We ran rev-vdW-DF2 with spin-orbit coupling on a bilayer of α-In2Se3 (fourfold side up) on α-In2Se3 (fourfold side down) in AbBcA CaBbC stacking (sites lettered from the bottom, anions in capitals) (remark: not checked against measurements) and found that its valence band maximum at the Γ point with respect to the top-surface vacuum level is -5.223 eV, its layer 1 contribution to the VBM (layers counted from the bottom) is 50 %, its layer 2 contribution to the VBM (layers counted from the bottom) is 50 %, its Γ-valley conduction band edge Ec relative to the vacuum level on the upper side is -4.758 eV, its proportion of the conduction-band-edge state localised in layer 1 from the bottom is 50 % and its proportion of the conduction-band-edge state localised in layer 2 from the bottom is 50 %.